DFT results

* Ge, defect pair of a substitutional arsenic atom and fluorine in an interstitial position, at the measured lattice, charge 0: r2SCAN meta-GGA Bader charge of Ge (one atom 0.3 Å from the defect's centre) 0.41 e, Bader charge of Ge (mean over 3 atoms 2.5 Å from the defect's centre) 0.03 e, Bader charge of Ge (mean over 6 atoms 4.0 Å from the defect's centre) 0.12 e, Bader charge of Ge (mean over 4 atoms 4.7 Å from the defect's centre) 0.03 e, Bader charge of Ge (mean over 3 atoms 6.2 Å from the defect's centre) -0.02 e